Relaxed structures from a DFT study of these cases:
- a regular C-C bond with added S near the interface of SiO2 on the polar faces of 4H-SiC (model 4)
- a regular C-C bond near the interface of SiO2 on the polar faces of 4H-SiC (model 4)

They can include metastable forms and reference structures, such as a clean host or a free molecule. Learned potentials proposed many of the starting structures, and made any amorphous part.

A periodic cell (C92H8O62SSi118, charge +1, net moment 1 μB), relaxed in r2SCAN:
281
Lattice="11.0972 0 0 -0.4268 11.089 0 -0.2095 -0.4619 25.8273" pbc="T T T"
C 8.886 4.115 0.648
C 10.212 9.211 0.554
C 1.645 0.389 0.707
C 9.737 1.119 0.716
C 6.713 1.915 0.687
C 0.763 3.325 0.707
C 7.175 9.962 0.685
C 4.179 10.662 0.739
C 3.768 2.571 0.826
C 5.92 4.713 0.809
C 2.945 5.53 0.775
C -0.045 6.275 0.759
C 8.044 7.029 0.79
C 5.069 7.733 0.823
C 2.18 8.557 0.761
Si 6.313 0.15 1.252
Si 0.351 1.604 1.338
Si 8.451 2.368 1.296
Si 10.595 4.564 1.338
Si 1.678 6.784 1.299
Si 9.768 7.516 1.304
Si 0.803 9.743 1.306
Si 8.919 10.456 1.254
Si 3.348 0.838 1.37
Si 2.478 3.813 1.351
Si 7.627 5.301 1.369
Si 4.643 6.004 1.358
Si 6.768 8.236 1.378
Si 5.444 3.054 1.512
Si 3.84 8.968 1.509
C 6.346 0.126 3.194
C 0.362 1.596 3.231
C 8.469 2.346 3.211
C 10.602 4.554 3.234
C 1.661 6.787 3.217
C 9.763 7.521 3.215
C 0.794 9.723 3.213
C 8.91 10.458 3.18
C 3.353 0.844 3.263
C 5.475 3.058 3.347
C 2.489 3.81 3.253
C 7.623 5.291 3.261
C 4.653 6.015 3.263
C 6.773 8.254 3.264
C 3.807 8.984 3.345
Si 9.748 1.101 3.832
Si -0.055 6.288 3.84
Si 10.182 9.236 3.841
Si 7.199 9.983 3.839
Si 1.641 0.36 3.859
Si 6.777 1.831 3.878
Si 3.757 2.571 3.904
Si 0.782 3.321 3.863
Si 8.902 4.059 3.865
Si 5.923 4.796 3.904
Si 2.93 5.539 3.858
Si 8.06 7.022 3.865
Si 5.082 7.741 3.908
Si 2.074 8.495 3.877
Si 4.226 10.724 3.888
C 9.748 1.101 5.736
C -0.061 6.28 5.739
C 10.179 9.24 5.738
C 7.194 9.982 5.743
C 1.643 0.363 5.754
C 6.775 1.835 5.771
C 3.772 2.575 5.783
C 0.783 3.317 5.754
C 8.902 4.054 5.757
C 5.921 4.798 5.783
C 2.926 5.539 5.751
C 8.052 7.018 5.757
C 5.068 7.753 5.786
C 2.068 8.498 5.764
C 4.218 10.722 5.775
Si 8.051 0.606 6.39
Si 5.066 1.349 6.406
Si 2.064 2.092 6.389
Si 10.177 2.821 6.385
Si 7.201 3.562 6.399
Si 4.206 4.305 6.385
Si 1.216 5.044 6.369
Si 9.33 5.781 6.376
Si 6.344 6.524 6.398
Si 3.352 7.261 6.388
Si 0.359 8.006 6.376
Si 8.471 8.749 6.372
Si 5.493 9.486 6.399
Si 2.503 10.225 6.385
Si 10.602 10.964 6.37
C -0.068 -0.118 8.268
C 8.046 0.606 8.29
C 5.066 1.345 8.31
C 2.07 2.101 8.286
C 10.175 2.818 8.295
C 7.2 3.563 8.3
C 4.21 4.301 8.274
C 1.215 5.041 8.262
C 9.323 5.78 8.274
C 6.331 6.527 8.285
C 3.349 7.256 8.285
C 0.355 8.007 8.276
C 8.464 8.75 8.271
C 5.486 9.486 8.309
C 2.502 10.225 8.285
Si 1.643 0.376 8.879
Si 9.743 1.092 8.92
Si 6.778 1.838 8.924
Si 3.786 2.583 8.899
Si 0.782 3.329 8.904
Si 8.908 4.059 8.92
Si 5.913 4.799 8.896
Si 2.924 5.519 8.883
Si -0.064 6.269 8.877
Si 8.036 7.019 8.879
Si 5.052 7.759 8.914
Si 2.071 8.493 8.888
Si 10.169 9.251 8.879
Si 7.197 9.979 8.926
Si 4.202 10.711 8.934
C 1.641 0.387 10.756
C 9.731 1.086 10.832
C 6.783 1.837 10.821
C 3.799 2.579 10.799
C 0.775 3.331 10.812
C 8.911 4.064 10.833
C 5.91 4.802 10.779
C 2.925 5.497 10.77
C -0.059 6.269 10.758
C 8.03 7.024 10.752
C 5.042 7.76 10.818
C 2.068 8.486 10.775
C 10.171 9.257 10.763
C 7.189 9.983 10.838
C 4.193 10.709 10.865
Si 9.753 7.515 11.318
Si 0.792 9.744 11.343
Si 3.332 0.882 11.41
Si 0.34 1.596 11.396
Si 5.513 3.078 11.425
Si 2.499 3.766 11.408
Si 7.614 5.304 11.403
Si 4.617 6.02 11.398
Si 1.656 6.739 11.363
Si 6.763 8.255 11.425
Si 6.34 0.13 11.479
Si 8.482 2.344 11.48
Si 10.61 4.585 11.476
Si 3.745 8.97 11.475
Si 8.896 10.442 11.5
C 9.758 7.517 13.136
C 1.697 6.671 13.215
C 0.82 9.767 13.191
C 0.313 1.59 13.26
C 5.716 3.142 13.284
C 2.545 3.608 13.344
C 7.614 5.332 13.286
C 4.593 6.014 13.279
C 6.766 8.251 13.322
C 6.327 0.145 13.395
C 3.299 1.004 13.354
C 8.512 2.358 13.415
C 10.622 4.624 13.485
C 3.718 8.973 13.452
C 8.897 10.403 13.534
Si 8.115 7.048 13.82
Si 1.556 0.356 13.868
C 3.265 2.396 13.909
Si 5.899 4.856 13.908
Si 2.93 5.449 13.92
Si -0.008 6.481 13.941
Si 5.077 7.712 13.934
Si 1.89 8.41 13.941
Si 10.326 9.092 13.945
Si 9.757 1.08 14
Si 6.819 1.865 14.037
Si 0.724 3.272 13.972
Si 8.857 4.135 14.025
Si 4.177 10.729 13.975
Si 7.117 9.94 14.068
C 0.364 8.013 15.161
O 8.439 7.015 15.434
O 1.431 0.429 15.512
S 3.712 2.607 15.537
O 5.72 4.966 15.533
O 2.827 5.429 15.55
O 9.998 1.148 15.641
O 0.729 3.017 15.608
O 8.605 4.384 15.648
O 5.354 7.545 15.552
O 4.216 10.628 15.622
O 6.956 1.952 15.67
O 6.753 9.888 15.701
H 4.063 1.329 15.815
Si 0.392 1.516 16.193
H 0.366 8.067 16.242
Si 8.47 5.784 16.499
Si 5.635 6.262 16.527
Si 5.443 10.212 16.637
Si 2.913 5.551 17.171
Si 6.739 1.88 17.273
O 7.068 6.084 17.318
O 9.809 5.772 17.389
O 1.456 6.163 17.541
O 4.327 6.316 17.485
O 6.164 0.409 17.556
O 5.575 2.945 17.638
O 0.546 1.455 17.769
O 4.887 9.194 17.781
O 3.211 4.189 18
O 8.033 1.991 18.245
Si -0.015 6.246 18.25
O -0.358 7.795 18.59
Si 4.497 3.49 18.724
O 10.496 10.405 19.175
Si 0.243 0.894 19.256
Si 4.584 9.634 19.334
O 3.926 -0.259 19.439
O 3.791 2.287 19.48
O 0.067 5.258 19.547
Si -0.017 8.973 19.648
O 5.403 4.366 19.747
O 10.136 1.813 19.84
Si 8.515 1.978 19.816
O 1.587 9.024 19.775
O 5.962 10.05 20.006
O 1.606 0.973 20.119
Si 3.223 0.98 20.195
O 2.266 6.487 20.231
O 4.037 8.386 20.213
O 7.929 3.39 20.397
Si 2.534 8.037 20.643
O 7.989 0.766 20.764
Si 1.104 5.466 20.76
Si 6.458 3.895 20.903
O 8.244 9.262 20.933
O 10.58 8.501 21.112
Si 7.075 10.351 21.1
O 1.833 4.164 21.394
O 5.82 2.581 21.59
O 8.581 6.746 21.735
O 3.665 1.075 21.758
Si 9.151 8.26 21.809
O 6.559 5.125 21.934
O 0.407 6.183 22.031
O 2.149 8.219 22.219
Si 4.586 2.156 22.525
O 6.553 10.074 22.609
Si 7.508 6.111 22.78
O 3.804 3.512 22.942
Si 2.46 4.373 22.899
Si 1.395 7.025 23.041
O 2.621 5.953 23.305
O 6.645 7.381 23.392
O 9.179 8.569 23.413
Si 6.249 8.948 23.742
O 5.213 1.536 23.89
O 8.266 5.189 23.917
O 4.641 9.029 23.949
O 7.657 2.56 24.045
O 2.972 -0.344 24.139
O 0.996 1.429 24.104
O 10.128 3.254 24.092
O 1.485 3.92 24.078
O -0.016 10.056 24.071
O 0.325 7.462 24.177
Si 10.373 8.68 24.516
Si 8.663 3.732 24.585
Si 1.474 0.002 24.677
Si 0.479 2.844 24.687
Si 6.279 2.278 24.862
Si 3.466 9.624 24.872
O 7.039 9.476 25.057
O 5.741 3.836 25.217
O 2.451 8.328 25.197
H 9.533 0.668 25.443
H 2.772 5.078 25.512
H -0.26 5.795 25.491
H 7.795 6.569 25.527
H 3.625 2.122 25.56
H 4.799 7.277 25.557

A periodic cell (C92H8O62SSi118), relaxed in r2SCAN:
281
Lattice="11.0972 0 0 -0.4268 11.089 0 -0.2095 -0.4619 25.8273" pbc="T T T"
C 8.881 4.11 0.64
C 10.206 9.207 0.553
C 1.64 0.384 0.705
C 9.733 1.113 0.715
C 6.707 1.907 0.68
C 0.758 3.321 0.704
C 7.171 9.952 0.691
C 4.175 10.657 0.735
C 3.765 2.566 0.823
C 5.917 4.706 0.803
C 2.942 5.524 0.772
C -0.048 6.27 0.758
C 8.041 7.024 0.786
C 5.067 7.728 0.821
C 2.177 8.552 0.759
Si 6.31 0.143 1.253
Si 0.347 1.599 1.339
Si 8.445 2.362 1.293
Si 10.59 4.56 1.337
Si 1.676 6.779 1.3
Si 9.765 7.512 1.305
Si 0.799 9.739 1.306
Si 8.915 10.451 1.259
Si 3.344 0.833 1.371
Si 2.475 3.808 1.35
Si 7.624 5.295 1.366
Si 4.641 5.997 1.357
Si 6.766 8.229 1.383
Si 5.442 3.047 1.51
Si 3.837 8.963 1.508
C 6.346 0.122 3.192
C 0.361 1.592 3.23
C 8.468 2.341 3.208
C 10.602 4.549 3.231
C 1.662 6.783 3.215
C 9.764 7.518 3.213
C 0.794 9.72 3.21
C 8.91 10.456 3.181
C 3.352 0.84 3.261
C 5.475 3.052 3.345
C 2.489 3.805 3.251
C 7.623 5.286 3.257
C 4.655 6.01 3.259
C 6.775 8.249 3.264
C 3.808 8.98 3.342
Si 9.748 1.098 3.838
Si -0.053 6.284 3.841
Si 10.183 9.233 3.845
Si 7.2 9.981 3.843
Si 1.64 0.357 3.863
Si 6.777 1.826 3.883
Si 3.758 2.566 3.908
Si 0.782 3.317 3.866
Si 8.902 4.054 3.868
Si 5.923 4.791 3.906
Si 2.932 5.534 3.86
Si 8.061 7.018 3.866
Si 5.084 7.737 3.908
Si 2.074 8.493 3.877
Si 4.227 10.721 3.891
C 9.751 1.099 5.741
C 2.932 5.535 5.748
C -0.057 6.277 5.734
C 10.182 9.24 5.738
C 7.199 9.983 5.742
C 1.645 0.362 5.753
C 6.778 1.832 5.773
C 3.775 2.571 5.784
C 0.788 3.314 5.753
C 8.906 4.049 5.757
C 5.925 4.792 5.781
C 8.056 7.015 5.752
C 5.074 7.751 5.779
C 2.071 8.498 5.758
C 4.222 10.721 5.773
Si 8.055 0.607 6.403
Si 5.069 1.347 6.417
Si 2.068 2.089 6.4
Si 10.184 2.82 6.395
Si 7.206 3.557 6.407
Si 4.21 4.298 6.393
Si 1.221 5.041 6.372
Si 9.334 5.778 6.376
Si 6.349 6.519 6.397
Si 3.358 7.26 6.382
Si 0.362 8.003 6.375
Si 8.474 8.747 6.373
Si 5.498 9.486 6.401
Si 2.507 10.226 6.388
Si 10.608 10.964 6.381
C -0.057 -0.117 8.278
C 8.053 0.612 8.304
C 5.071 1.344 8.318
C 2.076 2.098 8.293
C 10.19 2.82 8.302
C 7.209 3.558 8.305
C 4.217 4.291 8.279
C 1.224 5.041 8.258
C 9.328 5.778 8.267
C 6.338 6.521 8.275
C 3.36 7.26 8.266
C 0.359 8.005 8.267
C 8.468 8.75 8.265
C 5.496 9.489 8.302
C 2.509 10.228 8.28
Si 1.659 0.376 8.905
Si 9.755 1.096 8.94
Si 3.786 2.572 8.929
Si 0.798 3.332 8.925
Si 8.919 4.057 8.929
Si 5.921 4.794 8.901
Si 2.937 5.527 8.876
Si -0.06 6.266 8.875
Si 8.041 7.017 8.876
Si 5.064 7.759 8.902
Si 2.079 8.495 8.875
Si 10.173 9.248 8.88
Si 7.204 9.981 8.934
Si 4.209 10.708 8.948
Si 6.777 1.84 8.95
C 2.945 5.519 10.739
C -0.057 6.263 10.747
C 8.036 7.021 10.742
C 2.076 8.489 10.743
C 1.666 0.384 10.784
C 9.748 1.095 10.847
C 3.792 2.563 10.829
C 0.806 3.34 10.83
C 8.927 4.063 10.832
C 5.921 4.796 10.777
C 5.064 7.762 10.788
C 10.17 9.252 10.753
C 7.203 9.988 10.839
C 6.772 1.845 10.854
C 4.204 10.697 10.862
Si 1.659 6.752 11.328
Si 9.757 7.51 11.314
Si 0.793 9.733 11.335
Si 0.37 1.602 11.424
Si 2.537 3.807 11.437
Si 7.629 5.299 11.396
Si 4.637 6.034 11.381
Si 6.776 8.258 11.422
Si 6.34 0.116 11.5
Si 3.362 0.853 11.505
Si 8.479 2.348 11.492
Si 5.481 3.087 11.455
Si 10.632 4.577 11.496
Si 3.756 8.946 11.458
Si 8.91 10.448 11.512
C 9.746 7.493 13.129
C 1.663 6.728 13.162
C 0.765 9.71 13.161
C 0.357 1.598 13.28
C 5.413 3.171 13.349
C 2.64 3.822 13.333
C 7.638 5.32 13.274
C 4.631 6.033 13.253
C 6.786 8.256 13.317
C 6.309 0.112 13.411
C 3.289 0.625 13.448
C 8.441 2.365 13.406
C 3.732 8.849 13.395
C 10.67 4.587 13.502
C 8.915 10.419 13.544
Si 8.118 7.035 13.812
Si 1.527 0.261 13.879
Si 5.934 4.873 13.866
Si 2.915 5.585 13.854
Si -0.007 6.464 13.927
Si 5.104 7.686 13.916
Si 1.871 8.41 13.91
Si 10.314 9.063 13.94
Si 9.749 1.128 14.003
Si 6.694 1.878 14.034
C 3.962 3.23 14.027
Si 0.897 3.272 13.986
Si 8.883 4.116 14.023
Si 4.193 10.533 13.978
Si 7.143 9.948 14.08
S 3.665 1.72 14.847
H 4.102 3.835 14.926
C 0.364 7.992 15.152
O 8.436 7.006 15.428
O 1.258 0.263 15.514
O 5.776 4.978 15.504
O 2.824 5.573 15.496
O 5.38 7.538 15.546
O 9.962 1.277 15.64
O 6.968 1.952 15.649
O 0.875 2.974 15.621
O 8.627 4.379 15.645
O 4.222 10.278 15.604
O 6.822 9.868 15.723
Si 0.396 1.5 16.17
H 0.366 8.048 16.233
Si 8.483 5.776 16.49
Si 5.661 6.254 16.517
Si 5.461 10.101 16.627
Si 2.92 5.564 17.11
Si 6.674 1.825 17.227
O 7.087 6.073 17.325
O 9.823 5.776 17.382
O 6.076 0.364 17.483
O 4.351 6.282 17.479
O 5.528 2.91 17.56
O 1.478 6.171 17.55
O 0.549 1.437 17.752
O 3.194 4.145 17.847
O 4.983 9.123 17.852
O 7.945 1.907 18.248
Si 0 6.25 18.236
Si 4.454 3.461 18.627
O -0.348 7.797 18.59
Si 0.225 0.894 19.23
O 10.474 10.403 19.177
Si 4.59 9.651 19.349
O 3.901 -0.261 19.398
O 3.734 2.3 19.443
O 0.076 5.27 19.543
Si -0.025 8.977 19.646
O 5.361 4.336 19.671
O 10.11 1.822 19.788
Si 8.485 1.962 19.791
O 1.576 9.034 19.8
O 1.578 0.966 20.116
O 5.916 10.155 20.067
Si 3.199 0.98 20.156
O 7.898 3.389 20.345
O 2.277 6.502 20.252
O 4.038 8.423 20.262
Si 2.534 8.056 20.663
O 8.028 0.778 20.816
Si 6.422 3.897 20.832
Si 1.106 5.48 20.755
O 8.196 9.241 20.935
O 10.554 8.509 21.109
Si 7.071 10.376 21.131
O 1.826 4.172 21.39
O 5.801 2.594 21.559
O 3.657 1.078 21.722
O 8.577 6.735 21.73
Si 9.129 8.255 21.803
O 6.534 5.136 21.863
O 0.402 6.189 22.03
O 2.138 8.227 22.241
Si 4.575 2.156 22.495
O 6.567 10.087 22.645
Si 7.481 6.096 22.744
O 3.793 3.507 22.936
Si 2.451 4.371 22.894
Si 1.385 7.024 23.047
O 2.611 5.949 23.311
O 6.628 7.371 23.367
O 9.167 8.563 23.409
Si 6.246 8.937 23.745
O 5.206 1.536 23.863
O 8.223 5.165 23.888
O 4.638 9.026 23.948
O 7.652 2.539 24.044
O 2.965 -0.347 24.137
O 0.98 1.421 24.103
O 10.12 3.257 24.087
O 1.478 3.91 24.072
O -0.023 10.048 24.07
O 0.312 7.455 24.183
Si 10.361 8.674 24.515
Si 8.648 3.723 24.575
Si 1.466 -0.004 24.675
Si 0.47 2.84 24.684
Si 6.266 2.267 24.851
Si 3.461 9.62 24.87
O 7.041 9.439 25.067
O 5.735 3.826 25.211
O 2.445 8.323 25.195
H 9.529 0.659 25.442
H 2.769 5.072 25.509
H -0.262 5.792 25.491
H 7.792 6.566 25.523
H 3.621 2.116 25.557
H 4.801 7.272 25.556

A periodic cell (C92H8O62SSi118, charge -1, net moment 1 μB), relaxed in r2SCAN:
281
Lattice="11.0972 0 0 -0.4268 11.089 0 -0.2095 -0.4619 25.8273" pbc="T T T"
C 10.216 9.208 0.548
C 8.889 4.11 0.646
C 1.65 0.385 0.704
C 9.741 1.115 0.713
C 6.715 1.91 0.682
C 0.767 3.322 0.703
C 7.18 9.957 0.689
C 4.184 10.657 0.736
C 3.772 2.567 0.823
C 5.923 4.709 0.806
C 2.949 5.526 0.77
C -0.042 6.271 0.753
C 8.047 7.025 0.788
C 5.073 7.729 0.82
C 2.185 8.552 0.758
Si 6.317 0.145 1.257
Si 0.354 1.6 1.34
Si 8.453 2.363 1.298
Si 10.598 4.561 1.339
Si 1.682 6.779 1.3
Si 9.772 7.513 1.305
Si 0.807 9.739 1.306
Si 8.923 10.452 1.259
Si 3.352 0.834 1.373
Si 2.483 3.809 1.353
Si 7.63 5.297 1.371
Si 4.646 6 1.36
Si 6.772 8.231 1.383
Si 5.447 3.049 1.513
Si 3.844 8.963 1.511
C 6.35 0.122 3.192
C 0.365 1.592 3.227
C 8.472 2.342 3.207
C 2.492 3.807 3.249
C 10.605 4.551 3.23
C 1.664 6.784 3.212
C 9.767 7.518 3.211
C 0.797 9.719 3.208
C 8.915 10.455 3.179
C 3.356 0.84 3.259
C 5.478 3.053 3.343
C 7.626 5.287 3.257
C 4.656 6.011 3.258
C 6.777 8.25 3.262
C 3.811 8.98 3.341
Si 9.752 1.098 3.84
Si -0.051 6.285 3.846
Si 10.186 9.232 3.848
Si 7.204 9.98 3.846
Si 1.643 0.356 3.865
Si 6.781 1.827 3.884
Si 3.76 2.567 3.909
Si 0.785 3.318 3.868
Si 8.905 4.055 3.871
Si 5.925 4.792 3.908
Si 2.933 5.536 3.863
Si 8.064 7.018 3.871
Si 5.085 7.736 3.913
Si 2.076 8.492 3.881
Si 4.229 10.72 3.894
C 1.644 0.358 5.748
C 9.751 1.097 5.735
C 0.786 3.314 5.749
C 2.928 5.537 5.745
C -0.057 6.277 5.734
C 10.183 9.237 5.736
C 7.2 9.98 5.74
C 6.779 1.832 5.766
C 3.773 2.572 5.777
C 8.905 4.05 5.754
C 5.923 4.792 5.777
C 8.056 7.014 5.753
C 5.072 7.748 5.779
C 2.07 8.496 5.757
C 4.221 10.719 5.769
Si 8.054 0.604 6.402
Si 5.069 1.348 6.411
Si 2.064 2.086 6.397
Si 10.181 2.818 6.396
Si 7.204 3.558 6.407
Si 4.207 4.303 6.392
Si 1.219 5.041 6.377
Si 9.334 5.778 6.384
Si 6.348 6.516 6.403
Si 3.354 7.26 6.393
Si 0.362 8.003 6.386
Si 8.476 8.745 6.383
Si 5.499 9.482 6.403
Si 2.505 10.221 6.394
Si 10.605 10.96 6.383
C -0.065 -0.121 8.271
C 8.048 0.607 8.294
C 5.069 1.347 8.296
C 2.066 2.093 8.279
C 10.18 2.816 8.293
C 7.203 3.559 8.298
C 4.208 4.299 8.269
C 1.218 5.039 8.257
C 9.328 5.776 8.27
C 6.335 6.515 8.276
C 3.351 7.258 8.274
C 0.359 8.004 8.273
C 8.47 8.745 8.272
C 5.494 9.482 8.294
C 2.504 10.222 8.279
Si 1.648 0.368 8.903
Si 9.748 1.092 8.939
Si 6.773 1.838 8.941
Si 3.78 2.578 8.902
Si 0.788 3.327 8.92
Si 8.912 4.056 8.931
Si 5.91 4.789 8.909
Si 2.925 5.526 8.894
Si -0.058 6.267 8.892
Si 8.038 7.011 8.887
Si 5.058 7.753 8.912
Si 2.073 8.493 8.908
Si 10.178 9.248 8.902
Si 7.2 9.976 8.936
Si 4.21 10.71 8.934
C 8.028 7.01 10.745
C 1.648 0.375 10.769
C 9.737 1.089 10.838
C 6.772 1.842 10.833
C 3.781 2.572 10.77
C 0.784 3.334 10.811
C 8.914 4.061 10.826
C 5.901 4.783 10.786
C 2.924 5.513 10.759
C -0.053 6.267 10.756
C 5.055 7.752 10.786
C 2.077 8.489 10.775
C 10.181 9.253 10.773
C 7.198 9.981 10.83
C 4.208 10.709 10.821
Si 9.754 7.507 11.321
Si 3.353 0.865 11.424
Si 0.357 1.598 11.416
Si 5.463 3.058 11.441
Si 2.513 3.785 11.427
Si 7.606 5.286 11.405
Si 4.614 6.028 11.393
Si 1.657 6.757 11.4
Si 6.765 8.252 11.422
Si 0.809 9.732 11.404
Si 6.341 0.119 11.486
Si 8.475 2.344 11.49
Si 10.617 4.581 11.495
Si 3.772 8.974 11.473
Si 8.904 10.441 11.52
C 9.737 7.5 13.121
C 1.685 6.688 13.245
C 0.841 9.777 13.25
C 3.386 1.001 13.333
C 0.333 1.604 13.268
C 2.623 3.656 13.336
C 7.566 5.274 13.282
C 4.595 6.035 13.263
C 6.781 8.247 13.307
C 3.79 8.981 13.35
C 6.343 0.137 13.394
C 8.451 2.362 13.41
C 5.308 3.017 13.359
C 10.632 4.599 13.469
C 8.901 10.415 13.517
C 3.77 2.539 13.783
Si 8.094 7.021 13.8
Si 1.639 0.394 13.875
Si 5.819 4.797 13.875
Si 2.923 5.467 13.893
Si 5.077 7.736 13.896
Si 4.187 10.705 13.945
Si 9.757 1.096 13.992
Si 6.727 1.869 14.034
Si 0.823 3.284 13.959
Si 8.864 4.116 14.013
Si -0.028 6.481 13.963
Si 10.324 9.078 13.972
Si 1.909 8.414 14.116
Si 7.136 9.944 14.056
C 0.205 7.958 15.188
O 8.369 6.995 15.42
O 1.435 0.448 15.52
O 5.7 4.956 15.516
O 2.844 5.418 15.535
O 5.363 7.551 15.525
O 9.999 1.179 15.633
S 3.801 2.335 15.59
O 0.74 3.049 15.604
O 8.623 4.377 15.643
O 4.224 10.489 15.579
O 6.988 1.985 15.665
O 6.794 9.897 15.701
H 4.421 3.488 15.829
Si 0.408 1.546 16.162
H 0.28 8.042 16.261
Si 8.452 5.774 16.48
Si 5.628 6.273 16.493
Si 5.442 10.192 16.592
Si 2.916 5.551 17.136
Si 6.732 1.863 17.251
O 7.047 6.059 17.31
O 9.771 5.785 17.411
O 6.119 0.408 17.517
O 1.456 6.151 17.538
O 4.327 6.323 17.468
O 5.669 2.99 17.727
O 0.525 1.482 17.755
O 4.941 9.182 17.789
O 3.231 4.2 17.995
O 8.037 1.91 18.24
Si -0.021 6.247 18.22
O -0.352 7.793 18.606
Si 4.51 3.511 18.725
Si 0.244 0.912 19.227
O 10.501 10.417 19.174
Si 4.596 9.652 19.308
O 3.918 -0.255 19.417
O 3.811 2.303 19.492
O 0.07 5.268 19.536
Si -0.012 8.984 19.638
O 10.139 1.818 19.847
Si 8.515 1.96 19.797
O 5.361 4.4 19.798
O 1.59 9.036 19.783
O 5.94 10.106 20.032
O 1.608 0.99 20.099
Si 3.225 0.988 20.167
O 2.285 6.498 20.233
O 4.05 8.411 20.212
O 7.909 3.375 20.366
Si 2.55 8.051 20.632
Si 1.112 5.48 20.735
O 8.02 0.767 20.799
Si 6.452 3.894 20.895
O 8.216 9.238 20.928
O 10.579 8.532 21.114
Si 7.075 10.36 21.106
O 1.831 4.175 21.382
O 5.824 2.586 21.606
O 3.664 1.069 21.742
O 8.606 6.742 21.746
Si 9.154 8.266 21.801
O 6.587 5.112 21.944
O 0.416 6.196 22.014
O 2.165 8.226 22.216
Si 4.577 2.15 22.515
O 6.567 10.075 22.623
Si 7.529 6.105 22.781
O 3.782 3.497 22.947
Si 2.449 4.375 22.887
Si 1.402 7.033 23.025
O 2.623 5.954 23.299
O 6.66 7.374 23.393
O 9.18 8.581 23.408
Si 6.261 8.942 23.743
O 5.204 1.534 23.887
O 8.287 5.184 23.922
O 7.652 2.557 24.043
O 4.652 9.019 23.951
O 2.979 -0.355 24.136
O 1.026 1.434 24.103
O 10.123 3.22 24.093
O 1.459 3.937 24.062
O -0.015 10.065 24.071
O 0.329 7.471 24.162
Si 10.376 8.684 24.511
Si 8.665 3.721 24.588
Si 1.485 0 24.677
Si 0.484 2.841 24.686
Si 6.272 2.274 24.858
Si 3.475 9.616 24.872
O 7.048 9.466 25.061
O 5.74 3.834 25.213
O 2.456 8.321 25.194
H 9.535 0.662 25.441
H 2.776 5.071 25.507
H -0.256 5.793 25.486
H 7.797 6.567 25.526
H 3.627 2.117 25.557
H 4.806 7.272 25.555
